crystal; symmetry; system; functional; remark; result
4H-SiC; -; v_C–Ga_Si, 4H host, defect charge +1, C site (C–Si 4 × 1.89 Å) and Si site (Si–C 4 × 1.89–1.90 Å); r²SCAN; such values missed their lab check; "initial-state contribution to the C 1s XPS binding-energy shift from the pristine crystal, averaged over 3 atoms 2.4 Å from the defect centre 0.15 eV; initial-state contribution to the C 1s XPS binding-energy shift from the pristine crystal, averaged over 4 atoms 3.2 Å from the defect centre 0.69 eV; initial-state contribution to the C 1s XPS binding-energy shift from the pristine crystal, averaged over 3 atoms 3.9 Å from the defect centre 0.68 eV"
C; Fd-3m; Al on C's site next to N on C's site, charge -2; r²SCAN; "such values missed their lab check; one k-point can split like atoms by about 0.3 eV"; "initial-state contribution to the C 1s XPS binding-energy shift from the pristine crystal, averaged over 2 atoms 1.8 Å from the defect centre -1.04 eV; initial-state ΔEB(C 1s), defective minus perfect crystal, for a single atom 2.1 Å from the defect centre (lower signed value of 2 site types there) -4.49 eV; initial-state C 1s core-level shift (CLS, binding-energy scale) from pristine bulk for one atom in the shell 2.1 Å from the defect center, higher in value of the shell's 2 site classes -3.94 eV; initial-state contribution to the C 1s XPS binding-energy shift from the pristine crystal, averaged over 2 atoms 2.4 Å from the defect centre -3.89 eV; initial-state contribution to the C 1s XPS binding-energy shift from the pristine crystal, averaged over 2 atoms 2.5 Å from the defect centre -1.63 eV; initial-state ΔBE(C 1s) vs. defect-free crystal (single atom at r = 2.6 Å from defect center) -1.28 eV"